When cubic HfMn4In (space group F-43m) is calculated with DFT (r2SCAN), the ω_p is 2.09 eV, the v_F,rms is 1.88 ×10⁵ m/s and the product of resistivity and mean free path is 22.7 ×10⁻¹⁶ Ω m².

When HoB6 (space group Pm-3m) is calculated with DFT (r2SCAN), the ω_p is 6.01 eV, the v_F,rms is 11.0 ×10⁵ m/s and the product of resistivity and mean free path is 15.7 ×10⁻¹⁶ Ω m².

When Ag6RhF8 (space group R-3m) is calculated with DFT (r2SCAN), the ω_p is 1.69 eV, the v_F,rms is 2.76 ×10⁵ m/s, the product of resistivity and mean free path is 49.1 ×10⁻¹⁶ Ω m², the lowest plasma frequency ω_p is 1.41 eV, the largest principal value of ω_p is 1.81 eV and the best-axis ρλ is 43.0 ×10⁻¹⁶ Ω m².

We ran DFT (r2SCAN) on rhombohedral Sc2Ni3Ru (space group R-3m) and found that its ω_p is 3.70 eV, its v_F,rms is 2.95 ×10⁵ m/s, its product of resistivity and mean free path is 11.9 ×10⁻¹⁶ Ω m², its lowest plasma frequency ω_p is 3.55 eV, its largest principal value of ω_p is 3.97 eV and its best-axis ρλ is 9.72 ×10⁻¹⁶ Ω m².

We ran DFT (r2SCAN) on tetragonal Hf4AuZn (space group P4/mmm) and found that its ω_p is 3.34 eV, its v_F,rms is 3.84 ×10⁵ m/s, its product of resistivity and mean free path is 18.7 ×10⁻¹⁶ Ω m², its lowest plasma frequency ω_p is 2.64 eV, its largest principal value of ω_p is 3.64 eV and its best-axis ρλ is 16.2 ×10⁻¹⁶ Ω m².

When orthorhombic Nb3V3Ir2 (space group Pmm2) is calculated with DFT (r2SCAN), the ω_p is 3.88 eV, the v_F,rms is 4.00 ×10⁵ m/s, the product of resistivity and mean free path is 13.8 ×10⁻¹⁶ Ω m², the lowest plasma frequency ω_p is 3.75 eV, the largest principal value of ω_p is 4.03 eV and the best-axis ρλ is 13.1 ×10⁻¹⁶ Ω m².

When FePdCu (space group C2/m) is calculated with DFT (r2SCAN), the ω_p is 6.16 eV, the v_F,rms is 6.39 ×10⁵ m/s, the product of resistivity and mean free path is 9.93 ×10⁻¹⁶ Ω m², the lowest plasma frequency ω_p is 5.67 eV, the largest principal value of ω_p is 6.43 eV and the best-axis ρλ is 8.11 ×10⁻¹⁶ Ω m².

When orthorhombic Pd8AlSn2 (space group Immm) is calculated with DFT (r2SCAN), the ω_p is 5.02 eV, the v_F,rms is 7.26 ×10⁵ m/s, the product of resistivity and mean free path is 14.7 ×10⁻¹⁶ Ω m², the lowest plasma frequency ω_p is 4.63 eV, the largest principal value of ω_p is 5.55 eV and the best-axis ρλ is 12.0 ×10⁻¹⁶ Ω m².

We ran DFT (r2SCAN) on tetragonal Mg5Zn4Al4 (space group I4/m) and found that its ω_p is 6.61 eV, its v_F,rms is 9.19 ×10⁵ m/s, its product of resistivity and mean free path is 11.0 ×10⁻¹⁶ Ω m², its lowest plasma frequency ω_p is 5.99 eV, its largest principal value of ω_p is 7.72 eV and its best-axis ρλ is 8.75 ×10⁻¹⁶ Ω m².

We ran DFT (r2SCAN) on Ni3As2 (space group Ibam) and found that its ω_p is 4.03 eV, its v_F,rms is 4.19 ×10⁵ m/s, its product of resistivity and mean free path is 14.2 ×10⁻¹⁶ Ω m², its lowest plasma frequency ω_p is 3.79 eV, its largest principal value of ω_p is 4.45 eV and its best-axis ρλ is 12.0 ×10⁻¹⁶ Ω m².

When CaHgPb (space group P63/mmc) is calculated with DFT (r2SCAN), the ω_p is 3.86 eV, the v_F,rms is 7.16 ×10⁵ m/s, the product of resistivity and mean free path is 25.6 ×10⁻¹⁶ Ω m², the lowest plasma frequency ω_p is 3.23 eV, the largest principal value of ω_p is 4.14 eV and the best-axis ρλ is 23.1 ×10⁻¹⁶ Ω m².

We ran DFT (r2SCAN) on MgAg12In6 (space group R-3) and found that its ω_p is 5.65 eV, its v_F,rms is 8.48 ×10⁵ m/s, its product of resistivity and mean free path is 13.9 ×10⁻¹⁶ Ω m², its lowest plasma frequency ω_p is 4.96 eV, its largest principal value of ω_p is 6.83 eV and its best-axis ρλ is 9.89 ×10⁻¹⁶ Ω m².

We ran DFT (r2SCAN) on triclinic V2Ni5Rh2 (space group P-1) and found that its ω_p is 3.33 eV, its v_F,rms is 2.34 ×10⁵ m/s, its product of resistivity and mean free path is 11.3 ×10⁻¹⁶ Ω m², its lowest plasma frequency ω_p is 2.57 eV, its largest principal value of ω_p is 3.88 eV and its best-axis ρλ is 8.65 ×10⁻¹⁶ Ω m².

We ran DFT (r2SCAN) on Cr2MnAuN (space group Pmm2) and found that its ω_p is 3.02 eV, its v_F,rms is 4.24 ×10⁵ m/s, its product of resistivity and mean free path is 23.7 ×10⁻¹⁶ Ω m², its lowest plasma frequency ω_p is 2.41 eV, its largest principal value of ω_p is 3.49 eV and its best-axis ρλ is 19.4 ×10⁻¹⁶ Ω m².

We ran DFT (r2SCAN) on Au6ZnGa (space group P-1) and found that its ω_p is 6.69 eV, its v_F,rms is 10.9 ×10⁵ m/s, its product of resistivity and mean free path is 12.5 ×10⁻¹⁶ Ω m², its lowest plasma frequency ω_p is 6.26 eV, its largest principal value of ω_p is 6.93 eV and its best-axis ρλ is 11.9 ×10⁻¹⁶ Ω m².

We ran DFT (r2SCAN) on monoclinic Au5Sn2Ge2 (space group C2/m) and found that its ω_p is 4.71 eV, its v_F,rms is 7.63 ×10⁵ m/s, its product of resistivity and mean free path is 18.1 ×10⁻¹⁶ Ω m², its lowest plasma frequency ω_p is 3.78 eV, its largest principal value of ω_p is 5.69 eV and its best-axis ρλ is 12.7 ×10⁻¹⁶ Ω m².

When rhombohedral HfCu4ZnAl2 (space group R-3m) is calculated with DFT (r2SCAN), the ω_p is 5.29 eV, the v_F,rms is 6.23 ×10⁵ m/s, the product of resistivity and mean free path is 11.9 ×10⁻¹⁶ Ω m², the lowest plasma frequency ω_p is 4.93 eV, the largest principal value of ω_p is 5.95 eV and the best-axis ρλ is 9.21 ×10⁻¹⁶ Ω m².

We ran DFT (r2SCAN) on Sr3Mg5Zn6 (space group Immm) and found that its ω_p is 3.97 eV, its v_F,rms is 5.81 ×10⁵ m/s, its product of resistivity and mean free path is 19.6 ×10⁻¹⁶ Ω m², its lowest plasma frequency ω_p is 3.38 eV, its largest principal value of ω_p is 4.66 eV and its best-axis ρλ is 15.7 ×10⁻¹⁶ Ω m².

We ran DFT (r2SCAN) on tetragonal MgIr2Al2 (space group P4/mbm) and found that its ω_p is 5.35 eV, its v_F,rms is 8.07 ×10⁵ m/s, its product of resistivity and mean free path is 14.3 ×10⁻¹⁶ Ω m², its lowest plasma frequency ω_p is 4.73 eV, its largest principal value of ω_p is 5.64 eV and its best-axis ρλ is 13.5 ×10⁻¹⁶ Ω m².

We ran DFT (r2SCAN) on hexagonal ZrS (zirconium monosulfide) (space group P63/mmc) and found that its ω_p is 3.73 eV, its v_F,rms is 4.55 ×10⁵ m/s, its product of resistivity and mean free path is 20.2 ×10⁻¹⁶ Ω m², its lowest plasma frequency ω_p is 3.69 eV, its largest principal value of ω_p is 3.75 eV and its best-axis ρλ is 19.7 ×10⁻¹⁶ Ω m².

We ran DFT (r2SCAN) on tetragonal VPt8 (space group I4/mmm) and found that its ω_p is 5.34 eV, its v_F,rms is 4.02 ×10⁵ m/s, its product of resistivity and mean free path is 7.88 ×10⁻¹⁶ Ω m², its lowest plasma frequency ω_p is 5.25 eV, its largest principal value of ω_p is 5.53 eV and its best-axis ρλ is 7.48 ×10⁻¹⁶ Ω m².

We ran DFT (r2SCAN) on hexagonal Hf6ZnAl2 (space group P-62m) and found that its ω_p is 4.00 eV, its v_F,rms is 3.99 ×10⁵ m/s, its product of resistivity and mean free path is 13.1 ×10⁻¹⁶ Ω m², its lowest plasma frequency ω_p is 1.70 eV, its largest principal value of ω_p is 6.50 eV and its best-axis ρλ is 5.16 ×10⁻¹⁶ Ω m².

When monoclinic Ca3Pt4Ga2 (space group C2/m) is calculated with DFT (r2SCAN), the ω_p is 4.17 eV, the v_F,rms is 5.94 ×10⁵ m/s, the product of resistivity and mean free path is 18.4 ×10⁻¹⁶ Ω m², the lowest plasma frequency ω_p is 2.22 eV, the largest principal value of ω_p is 5.92 eV and the best-axis ρλ is 10.2 ×10⁻¹⁶ Ω m².

We ran DFT (r2SCAN) on orthorhombic ScIr6Ga5 (space group Cmmm) and found that its ω_p is 3.69 eV, its v_F,rms is 5.10 ×10⁵ m/s, its product of resistivity and mean free path is 22.7 ×10⁻¹⁶ Ω m², its lowest plasma frequency ω_p is 3.41 eV, its largest principal value of ω_p is 4.07 eV and its best-axis ρλ is 20.6 ×10⁻¹⁶ Ω m².